{"formula": "Ba3SiS5", "sg": "I4/mcm", "xc": "r2SCAN+D3(BJ)", "mean electron effective mass [m_e]": 1.24}
{"formula": "AgCuF6", "sg": "P312", "xc": "HSE", "mean electron effective mass [m_e]": 1.52}
{"formula": "tetragonal CaGa2SiP4", "sg": "I-42m", "xc": "OFR2", "mean electron effective mass [m_e]": 0.13}
{"formula": "triclinic MgIn2Se2S2", "sg": "P1", "xc": "DFT-LDA", "mean electron effective mass [m_e]": 0.16}
{"formula": "NaAgF2", "sg": "P21/m", "xc": "SOGGA", "mean electron effective mass [m_e]": 0.58}
{"formula": "rhombohedral LaAlGa2O6", "sg": "R-3", "xc": "r2SCAN+D3(BJ)-ATM", "mean electron effective mass [m_e]": 0.44}
{"formula": "tetragonal MgZn4Te5", "sg": "I-4m2", "xc": "HSE", "mean electron effective mass [m_e]": 0.13}
{"formula": "YGe2NbO8", "sg": "I-4", "xc": "HSE", "mean electron effective mass [m_e]": 2.39}
{"formula": "rhombohedral GaAl3AsSb3", "sg": "R3m", "xc": "r2SCAN+D4+SOC", "mean electron effective mass [m_e]": 0.09}
{"formula": "Sr2NaO2Br", "sg": "R-3m", "xc": "SG4", "mean electron effective mass [m_e]": 0.51}
{"formula": "tetragonal CsRbBr2F2", "sg": "I4mm", "xc": "DFT-LDA", "mean electron effective mass [m_e]": 1.09}
{"formula": "hexagonal LiIrS2", "sg": "P6_3/mmc", "xc": "r²SCAN", "mean electron effective mass [m_e]": 0.45}
{"formula": "monoclinic Pb5Se4Te", "sg": "C2/m", "xc": "r2SCAN+rVV10", "remark": "doubtful", "mean electron effective mass [m_e]": 0.15}
{"formula": "orthorhombic LaTaSe4", "sg": "Cmc2_1", "xc": "r²SCAN", "remark": "doubtful", "mean electron effective mass [m_e]": 0.41}
{"formula": "monoclinic PbSiS2Se2", "sg": "C2", "xc": "HSE", "mean electron effective mass [m_e]": 0.65}
{"formula": "monoclinic Cd2Mg2SeS3", "sg": "C2", "xc": "GLLB-SC", "mean electron effective mass [m_e]": 0.25}
{"formula": "K2ThPbSeS3", "sg": "Pm", "xc": "rev-vdW-DF2", "mean electron effective mass [m_e]": 0.83}
{"formula": "monoclinic Cs2NaTaTe2Se2", "sg": "C2", "xc": "SCAN", "mean electron effective mass [m_e]": 0.84}
{"formula": "rhombohedral Sr2AuO2Br", "sg": "R-3m", "xc": "BLYP", "remark": "doubtful", "mean electron effective mass [m_e]": 0.73}
{"formula": "monoclinic LiLu2TaO6", "sg": "P2_1/c", "xc": "AK13", "mean electron effective mass [m_e]": 1.65}
{"formula": "tetragonal Sr2SeH2", "sg": "I4/mmm", "xc": "GGA-PBEsol", "mean electron effective mass [m_e]": 0.40}
{"formula": "tetragonal Al2SiSe", "sg": "I-42d", "xc": "r2SCAN+D3(BJ)", "mean electron effective mass [m_e]": 0.35}
{"formula": "trigonal MgZn2F6", "sg": "P-31m", "xc": "r2SCAN+D4", "mean electron effective mass [m_e]": 0.50}
{"formula": "monoclinic Cs2Cd2SSe2", "sg": "C2/m", "xc": "GGA-PBEsol", "mean electron effective mass [m_e]": 0.22}